{"compound": "CdSn7O8", "space_group": "Pmm2", "system": "sheet, 1 layer", "method": "vdW-DF3-opt2", "remark": "doubtful", "conduction band minimum below the vacuum level [eV]": 4.06}
{"compound": "LiBaP", "space_group": "P63/mmc", "system": "(11-20) surface, 11.2 Å film", "method": "WC", "conduction band minimum below the vacuum level [eV]": 2.35}
{"compound": "K2SCl6", "space_group": "C2/m", "system": "(110) surface, 11.1 Å film", "method": "DFT-r2SCAN", "conduction band minimum below the vacuum level [eV]": 4.22}
{"compound": "Pb2STe", "space_group": "C2/m", "system": "(001) surface, 7.2 Å film", "method": "r2SCAN+rVV10", "conduction band minimum below the vacuum level [eV]": 3.89}
{"compound": "ScAsSe(001) slab", "space_group": "Pnma, no. 62", "system": "9.0 Å film", "method": "DFT-r2SCAN", "conduction band minimum below the vacuum level [eV]": 4.56}
{"compound": "SiSn(001) slab", "space_group": "I213, no. 199", "system": "7.1 Å film, hydrogen-capped", "method": "DFT-HSE06", "conduction band minimum below the vacuum level [eV]": 3.78}
{"compound": "Sr2Ta2O7", "space_group": "C2/m", "system": "(110) surface, 11.2 Å film", "method": "DFT-HSE06", "conduction band minimum below the vacuum level [eV]": 1.58}
{"compound": "LiSrP(11-20) slab", "space_group": "P63/mmc, no. 194", "system": "4.3 Å film", "method": "DFT-PBEsol", "conduction band minimum below the vacuum level [eV]": 2.09}
{"compound": "BaIrSbO6", "space_group": "P312", "system": "(11-20) surface, 5.3 Å film", "method": "GAM", "conduction band minimum below the vacuum level [eV]": 4.54}
{"compound": "PdSeO3", "space_group": "C2/m, no. 12", "system": "2D slab, 2 layers", "method": "HISS", "conduction band minimum below the vacuum level [eV]": 3.68}
{"compound": "BaMgS2(001) slab", "space_group": "Pmmn, no. 59", "system": "9.4 Å film", "method": "DFT-PBEsol", "conduction band minimum below the vacuum level [eV]": 2.35}
{"compound": "HgTeCl", "space_group": "P-1, no. 2", "system": "2D slab, 4 layers", "method": "r2SCAN+D3(BJ)+SOC", "conduction band minimum below the vacuum level [eV]": 4.47}
{"compound": "Y2CrMnO6(010) slab", "space_group": "P21/c, no. 14", "system": "8.5 Å film", "method": "DFT-HSE06", "remark": "not the ground state", "conduction band minimum below the vacuum level [eV]": 3.17}
{"compound": "SnGe4Te5(010) slab", "space_group": "Cm, no. 8", "system": "4.2 Å film", "method": "rVV10", "conduction band minimum below the vacuum level [eV]": 4.11}
{"compound": "GaAl4PAs4", "space_group": "Imm2", "system": "(100) surface, 6.0 Å film", "method": "DFT-HSE06", "conduction band minimum below the vacuum level [eV]": 4.86}
{"compound": "KNa2P(100) slab", "space_group": "Pmmn, no. 59", "system": "4.9 Å film", "method": "HSE12", "conduction band minimum below the vacuum level [eV]": 1.99}